Calculated properties

r2SCAN gives an In atom (bonded to 6 O; 3.68 Å from the defect) at an O vacancy (charge +2; the missing O was bonded to 2 In, 1 Ga and 1 Zn; nearest metals Zn at 2.2 Å, Ga at 2.4 Å, In at 2.4 Å, In at 2.6 Å and Zn at 3.5 Å) in amorphous In-Ga-Zn-O (In:Ga:Zn = 2:1:1) (remark: such values missed their lab check, which had only other elements; a learned potential made the glass) a ¹¹⁵In quadrupolar coupling constant C_Q of 175 MHz and a η_Q of 0.76.
r2SCAN with half a core hole predicts that an O atom (neighbours Zn at 1.98 Å (which has 4 O), In at 2.08 Å (5 O), In at 2.13 Å (4 O), Ga at 2.32 Å (4 O); 2.23 Å from the defect) at an O vacancy (charge 0; the missing O was bonded to 1 In, 2 Ga and 1 Zn; nearest metals Ga at 1.5 Å, Ga at 1.7 Å, Zn at 2.2 Å, In at 2.4 Å and Ga at 3.5 Å) in amorphous InGaZnO4 (remark: such values missed their lab check; a learned potential made the glass) has an O K-edge XAS onset shift vs. the same atom in the defect-free structure of -0.14 eV and a shift of the intensity-weighted mean energy of the O K-edge absorption vs. the same atom with the defect absent of -0.16 eV.
HSE06//r2SCAN+rVV10 gives the reaction OH(surface) + 1/2 Cl2(g) → Cl(surface) + 1/2 O2(g) + 1/2 H2(g) on Si(100)-(2×1):H,OH (one OH and one H per dimer, every OH on the same side of the row) after substituting Cl for 1.7 OH per nm² (cell area 1.18 nm²) (remark: r2SCAN+rVV10 missed its lab check on metals) an average reaction energy from zero to this coverage of 1.43 eV.
harmonic transition-state theory on r2SCAN+rVV10//rev-vdW-DF2 predicts that decomposition of adsorbed CCHCCHCC to adsorbed CCHCC and adsorbed CHC on the Ru(101̄5) surface (remark: the same calculation in rev-vdW-DF2 missed its lab check on barriers) has a decadic logarithm of the forward rate coefficient in s⁻¹ at 200 °C of 3.3, a decadic logarithm of the forward rate coefficient in s⁻¹ at 300 °C of 5.1, a decadic logarithm of the forward rate coefficient in s⁻¹ at 400 °C of 6.3 and a base-10 logarithm of the per-site reverse rate constant in s⁻¹ at 300 °C and unit coverages of -1.3.
r2SCAN+rVV10 gives w-MgSe with a 180° domain wall on (213̄0) (an IDB* broken by a kink at every 2.5 cells, which steps forward by shifting these kinks along) (remark: not checked against measurements; small changes of the gap are unreliable) a calculated energy gap (of a single domain, on the supercell's k-mesh) of 3.3 eV, a calculated energy gap (with the walls, on the supercell's k-mesh) of 3.3 eV, a valence-band edge shift with respect to the single domain of 0.07 eV and a ΔE_CBM (vs. single domain) of 0.02 eV.
r2SCAN+rVV10 gives the reaction Si-O + H2S → Si-SH + H-O of one molecule with one Si-O bond in amorphous SiO2 (at one 1.63 Å bond picked for a low transition state, with the attacked Si bonded to 4 O, and the leaving O to 2 Si at an angle of 117° to the bond, with the molecule beside it, before it reacts) (remark: a learned potential made the glass) a separation between the Si under attack and the departing O of 1.63 Å, an internuclear distance r between the attacked silicon and the sulfur of the attacking molecule of 4.40 Å, a separation between the incoming molecule's S and the transferred H of 1.34 Å and a distance d(O–H) between the leaving and transferred atoms of 3.27 Å.
rev-vdW-DF2 predicts that an adsorbed layer of CHC on Si-terminated CoSi₂(111) (A = 1.12 nm²) (remark: not checked against measurements; the surface itself rearranges; at best metastable in rev-vdW-DF2; may be far too high, as forms that rebuild the surface were set aside) has an average formation energy per adsorbate at a coverage of 13.5 nm⁻², relative to gas-phase CH₄ and H₂ of 3.90 eV.
RPBE + transition-state theory with a kT/h prefactor gives an N dangling bond (backed by two Si and one Ga) near the interface of Si₃N₄ on the polar faces of Al₀.₂₅Ga₀.₇₅N (1.4 Å into the amorphous Si3N4 from interface 1, the metal face, (0001), of Al0.25Ga0.75N against Si3N4, total charge 0, reaction: N• + H2 → N-H + H) (remark: one path at one site in one model; not checked against measurements) a log10(k_f/s⁻¹) with zero-point energy correction at 125 °C of 6.6, a log10(k_f/s⁻¹) with zero-point energy correction at 400 °C of 9.4, a log10 of the ZPE-corrected reverse rate constant in s⁻¹ at 125 °C of 10.3 and a log10 of the ZPE-corrected reverse rate constant in s⁻¹ at 400 °C of 11.6.
ωB97X-D3(BJ) gives gaseous RuI⁻ (quintet, anion of: ruthenium monoiodide) a Hirshfeld charge of the ruthenium atom of -0.47 e, a Hirshfeld charge of the iodine atom of -0.53 e, a net Hirshfeld spin population at the Ru site of 3.81 and a net Hirshfeld spin population at the I site of 0.19.
r2SCAN-D4//ωB97X-D3(BJ) predicts that the removal of SiH₃ from gaseous SbH₂(SiH₃) to leave SbH₂ (remark: not checked against measurements) has a BDE at 0 K of 2.31 eV.
HSE06 on r2SCAN geometries (VASP) gives P_Si at the (111) intrinsic stacking fault in SiC (No. 216) (charge q = +1, vs. the same site in the bulk on the polar fault's lower-energy side) (remark: not checked against measurements; uncertain by about 0.01 eV from the potential step across the fault) a site energy at 0.3 Å from the fault center toward the cation face (hexagonal stacking) of 0.163 eV, a site energy at 2.2 Å from the fault center toward the anion face (hexagonal stacking) of 0.267 eV and a relative energy of the site with local cubic stacking 2.8 Å from the fault midplane on the cation-face side of 0.020 eV.
HSE06 gives a Cl atom occupying a Si lattice site in FeSi-type RuSi (No. 198) (remark: an unsure finite-size correction; a level near a band edge may be too shallow; spin-orbit coupling matters here, and is left out; a less sure level; this method missed its lab check) a trap level E_t − E_v (0/+) of 0.47 eV and a trap depth E_c − E_t (0/+) of 0.28 eV.
rev-vdW-DF2 gives HCN(ads) on Rh(211) (remark: this method missed its lab check) an energy of adsorption (negative = exothermic) of -2.24 eV and a formation energy E_f with respect to gaseous CH₄, NH₃ and H₂ of 0.97 eV.
HSE06 on r2SCAN+rVV10 geometries gives aluminum-doped tetragonal ZrO₂ (space group P42/nmc) with Al on 6.25% of its cation sites and compensating vacancies on 1.56% of its O sites (lattice-matched to the polar phase's (001) plane under 0% biaxial strain, own minimum-energy orientation, cation disorder from a single Zr₃₀Al₂O₆₃ SQS) (remark: not checked against measurements) a calculated energy gap (counting any defect levels) of 5.4 eV.
r2SCAN on HSE06 geometries predicts that interstitial H paired with a Si atom occupying an Al lattice site in alpha-Al₂O₃ (charge -1, spin 1/2, about C3 symmetry, nucleus: Al with 6 O at 1.84 to 1.98 Å, 3.2 Å from the atom with the most spin, mean of 3 alike) has a local spin population from Voronoi analysis of 0.003 electrons.
r2SCAN-D4//PBE0-D3(BJ) predicts that the gas-phase reaction TiCp(OMe)3 + H2O → Ti(OH)(OMe)3 + CpH (remark: not checked against measurements; the barrier from the reactants' complex may be much higher) has an enthalpy of activation, ΔH‡, at T = 298 K for a single step, with separated reactants as the zero of enthalpy of 57.7 kJ mol⁻¹.
r2SCAN predicts that an extra Mg atom in porous organosilicate glass (SiCOH) with two methyl groups to three Si (q = +1, E_F = E_g/2 above the VBM, average of the lowest-energy sites of all cells) (remark: not checked against measurements; the glass is a bond-switching model) has a solution energy relative to bulk Mg of 0.98 eV and a solution energy relative to a free magnesium atom of -0.73 eV.
scalar-relativistic r2SCAN predicts that an isolated system of one neutral aluminum atom and one neutral potassium atom (lowest of the calculated electronic states) has a highest occupied molecular orbital energy at a separation of 0.4 Å of -5.67 eV, a highest occupied molecular orbital energy at a separation of 0.45 Å of -4.39 eV, a highest occupied molecular orbital energy at a separation of 0.5 Å of -5.64 eV, a highest occupied molecular orbital energy at a separation of 0.6 Å of -5.11 eV, a highest occupied molecular orbital energy at a separation of 0.7 Å of -4.05 eV and a highest occupied molecular orbital energy at a separation of 0.8 Å of -3.05 eV.
HSE06 gives O vacancy in the vicinity of the a-In₃GaZn₂O₈/a-Al₂O₃ interface (at a depth of 5.2 Å in amorphous Al₂O₃ from interface 1, 4-fold coordinated by Al) (remark: one site in one model; one charge is only metastable; this method missed its lab check) a (+1/0) charge transition level above the VBM of amorphous In₃GaZn₂O₈ of 3.16 eV, an E_CBM(a-In₃GaZn₂O₈) − ε(+1/0) of -0.90 eV, a (+1/0) charge transition level above the VBM of amorphous Al₂O₃ of 3.25 eV and an E_CBM(a-Al₂O₃) − ε(+1/0) of 2.19 eV.
transition-state theory on r2SCAN+rVV10 gives the reaction SiMe3(NEt2) → C7H18NSi* + H* (by C-H scission; SiMe3(NEt2) = (diethylamino)trimethylsilane) on clean molybdenum (110) surface (1.12 nm² supercell, gas pressure 10 Pa) (remark: this method missed its lab check on sticking probabilities) an Arrhenius E_a of the reaction from the adsorbed state at 250 °C of 0.31 eV, a log10 of the prefactor of the reaction from the adsorbed state in s⁻¹ at 250 °C of 12.7, a log10(k/s⁻¹) from the adsorbed state at 250 °C of 9.8, a log k_b (base 10, backward reaction, s⁻¹) at 250 °C of 3.0 and a lg of the reactive collision probability at the surface at 250 °C of 0.0.
LDA predicts that wurtzite AlN with Gd on 16.7% of the cation sites ((0001) film at +3% biaxial strain, one quasi-random Al40Gd8N48 cell, single domain) (remark: not checked against measurements) has an e33 piezoelectric coefficient of 2.42 C/m2, an e31 piezoelectric coefficient of -0.62 C/m2, an e15 piezoelectric coefficient of -0.23 C/m2 and a thin-film piezoelectric stress constant e31,f (clamped) of -1.77 C/m2.
r2SCAN-D4//ωB97X-D3(BJ) predicts that the dissociative attachment of a free electron to FeBr(CO)₂ (gas phase, products Fe(CO)₂⁻ and Br) (remark: not checked against measurements; a ground state's spin is unsure) has a thermodynamic threshold (T = 0 K) of 2.61 eV.
r2SCAN+rVV10 predicts that a free-standing (110) slab of monoclinic (P21/c) Hf₀.₅Zr₀.₅O₂ with 16 cation layers (alternating Hf and Zr planes, bare surfaces) (remark: not checked against measurements) has an eff. coordination no., cation layer 13 from the higher-vacuum-level side of 6.7, an eff. coordination no., cation layer 14 from the higher-vacuum-level side of 6.7, an eff. coordination no., cation layer 15 from the higher-vacuum-level side of 6.5 and an eff. coordination no., cation layer 16 from the higher-vacuum-level side of 5.3.
r2SCAN ΔSCF on HSE06 geometries gives an O atom (bonded to 1 Al at 1.82 Å, 1 Ga at 1.91 Å and 1 In at 2.25 Å; 0.8 Å into the amorphous Al2O3 from the interface) in a stack of Al₂O₃ film on a cation-terminated (001) In₀.₅Ga₀.₅As substrate (remark: atoms' shifts narrowly missed their lab check; one small model of the interface; the alloy is an ordered stand-in) an O 1s core-level shift with respect to the mean binding energy in the a-Al₂O₃ interior of -0.48 eV.
HSE06-D3(BJ)//r2SCAN+rVV10 predicts that the reaction N-HfCl3* + N2H4 → N-HfCl2(NHNH2)* + HCl (co-reactant's ligand exchange; following N-H* + HfCl4 → N-HfCl3* + HCl; the grafted Hf is bonded to one N and three NH2 of the surface) on β-Si3N4(0001) with 6.0 NH2 and 6.0 NH per nm² (1.50 nm² cell) (remark: not checked against measurements) has an energy of adsorption before reaction, with negative values for bound states of -0.70 eV, an E_rxn (separated products vs. separated reactants) of 1.00 eV, a reaction energy ΔE, separated reactants → separated products, at the most favorable site found of 0.96 eV, a reaction energy from separated reactants to adsorbed products, before desorption of 0.25 eV and a desorption energy of the gas-phase product of 0.75 eV.
B2GP-PLYP-D3(BJ)//ωB97X-D3(BJ) predicts that the appearance of Cl⁺ from gaseous WOCl₄ under electron impact (co-products: WOCl₃ + 2 e⁻) (remark: not checked against measurements) has a thermodynamic threshold (T = 0 K) of 15.92 eV.
r2SCAN ΔSCF gives Ge on C's site next to O on C's site in C (Fd-3m) (charge 0, atom: C with 3 C at 1.48 to 1.57 Å and 1 Ge at 2.27 Å, 2.2 Å from the defect) (remark: such values missed their lab check) a C 1s core-electron binding energy shift (ΔCEBE) relative to the pristine lattice of -2.55 eV, an initial-state term of ΔE_B(C 1s) (defective minus perfect crystal) of -2.12 eV and a final-state term of the C 1s CLS (referenced to the defect-free bulk) of -0.43 eV.
harmonic transition-state theory on rev-vdW-DF2 gives the elementary step Si₃H₈* + * → SiH₃SiH₂* + SiH₃* on Si-terminated TiSi₂(111) in the C54 phase (remark: this method missed its lab check on barriers; an earlier saddle may be higher; it probably has a faster way to split) a decadic logarithm of the forward rate coefficient in s⁻¹ at 200 °C of 9.3, a decadic logarithm of the forward rate coefficient in s⁻¹ at 300 °C of 9.8, a decadic logarithm of the forward rate coefficient in s⁻¹ at 400 °C of 10.2, a base-10 logarithm of the per-site reverse rate constant in s⁻¹ at 300 °C and unit coverages of 7.2 and a log10 of the fraction of gas-phase collisions with the surface that lead to reaction at 300 °C of -1.3.
RPBE predicts that a single Pt adatom on the Ni(111) surface has a distance to the closest Ni atom at the transition state for the easiest surface hop of 2.39 Å, a perpendicular height at the transition state for the most favourable hop, referenced to the clean surface's highest atom of 1.91 Å, a Bader charge at the saddle point of the lowest-barrier hop of -0.40 e and a magnitude of the adatom's Hirshfeld spin moment at the transition state of the lowest-barrier hop of 0.41 Bohr magnetons.
HSE06 on r2SCAN+rVV10 geometries gives HfO₂ in the orthorhombic Pbcn structure (coherent with the (101) plane of the polar phase at +2% biaxial strain, in its own most stable orientation) (remark: not checked against measurements) a calculated energy gap of 6.8 eV.
RPBE//rev-vdW-DF2 predicts that the reaction TiNF* → TiN* + F* on N/Ti-terminated TiN(100) (remark: this method puts whole depositions too far uphill) has a reaction energy with each species adsorbed separately of 0.88 eV.